First-principles data

The S_Br defect in RbCaBrI2 in #11 (site fraction 1/6) was studied in r2SCAN (remark: doubtful: the result may have an error that comes from the set-up or the analysis), where its highest spin magnetic moment among all atomic sites equals 0.726 μ_B.

Cd4Se3Te in #8 was studied in r2SCAN, where its average distance from Se to its 4 nearest neighbors equals 2.676 Å.

The (11-20) facet of PdPbF6 in #166 (7.3 Å thick film) was studied in r²SCAN+rVV10, where its conduction band minimum below the vacuum level equals 6.9 eV.

The (010) facet of CsK2Br3 in #71 (10.3 Å thick film) was studied in PBEsol, where its conduction band minimum below the vacuum level equals 1.5 eV.

Within r²SCAN+D3(BJ)-ATM, the (11-20) facet of BaGaAl in #187 (8.9 Å thick film) is found to have a surface energy per unit area of 1.0 J/m^2.

SrAg5Se4 in #71 was studied in HSE06 (remark: doubtful: it includes the strain energy of another functional's geometry), where its formation energy equals -0.5 eV/atom.

The Cu_i[0] defect in PbB2O3F2 in #157 (24-atom simulation cell) was studied in vdW-DF-C09, where its net spin magnetisation per cell equals 1 μ_B and its highest spin magnetic moment among all atomic sites equals 0.337 μ_B.

Within r²SCAN+rVV10, the v_Al[0] defect (next to 6 Al, 3 Cu and 3 Ni) in NiCuAl3 in #160 (35-atom supercell, referenced to the pure elements) is found to have a defect formation enthalpy ΔH_f of 1.8 eV.

The (10-10) facet of Ni2Zn2Ge in #164 (6.8 Å thick film) was studied in r2SCAN, where its electronic DOS in a window of about ±0.2 eV centered on the Fermi energy equals 0.519 states/eV per atom.

The (11-20) facet of Cs2NaFeH6 in #164 (12.3 Å thick film) was studied in PBEsol, where its net magnetic moment μ equals 0.1 μB per atom.

Within TM, Ti3Cu2O in #213 is found to have an electronic DOS in a window of about ±0.4 eV centered on the Fermi energy of 0.942 states/eV per atom.

Within PBEsol+SOC, PuH3 in #194 (remark: not the ground state) is found to have an electronic DOS in a window of about ±0.4 eV centered on the Fermi energy of 1.140 states/eV per atom, a highest spin magnetic moment among all atomic sites of 4.409 μ_B and a largest single-atom μ_orb (magnitude) of 2.724 μ_B.

Within BEEF-vdW, the Se_Ru defect in Ca2Ru2O7 in #141 (site fraction 1/8) is found to have a ΔE_sub of 1.7 eV.

Within LDA, the v_Rh[0] defect (5-fold site) in BaRh6Ge4 in #187 (33-atom supercell, referenced to the pure elements) (remark: doubtful: it includes the strain energy of another functional's geometry) is found to have a defect formation enthalpy ΔH_f of 2.0 eV.

Within r2SCAN, the (100) facet of Pt2Pd4In in #12 (8.6 Å thick film) is found to have a mean nearest-neighbour (NN) spacing of 2.704 Å, a separation of the film's two opposite outermost atomic planes of 7.806 Å and a shortest interatomic distance d_min of 2.680 Å.

Within HSEsol, a (110) film of ScCuSe2 (approximately 11 Å thick, indexed in the unit cell of the ordered structure) is found to have an ionization potential (IP) of 5.7 eV.

Sr2MgAl7 in #115 was studied in r²SCAN+rVV10, where its electronic DOS in a window of about ±0.4 eV centered on the Fermi energy equals 0.236 states/eV per atom.

Within PBEsol, Sr8Ag in I4/mmm is found to have an elastic stiffness constant C33 of 23.25 GPa, an elastic stiffness constant C44 of 13.49 GPa and a Voigt-Reuss-Hill Poisson ratio ν_VRH of 0.249.

Within PBEsol, the Si_I defect in CsIO3 in #160 (biaxial ε_∥ = -1.6% on (0001), 25% Si) is found to have a cell length a of 6.409 Å, a c of 8.113 Å, a mean distance between the dopant and its 3 nearest neighbours of 1.583 Å and a relative change in mean atomic volume of 0.614 %.

The (100) surface of TiNiGe2 in P4/nmm (5.5 Å film) was studied in r2SCAN (remark: doubtful: it includes the strain energy of another functional's geometry), where its surface energy per unit area equals 1.8 J/m^2.

Within HISS, BaLaAu4 in #119 is found to have an electronic DOS in a window of about ±0.2 eV centered on the Fermi energy of 0.443 states/eV per atom.

A neutral O interstitial in Ba8IrO2 in P-1 (33-atom cell, from the pure elements) was studied in vdW-DF (remark: doubtful: it includes the strain energy of another functional's geometry), where its defect formation enthalpy ΔH_f equals -4.9 eV.

Within HSE06, the (001) surface of Au6CuAl2 in Fmmm (18.6 Å film) is found to have an electron work function of 4.7 eV.

Within PBEsol, Sc2NiAg in #123 is found to have a bulk modulus of 102 GPa.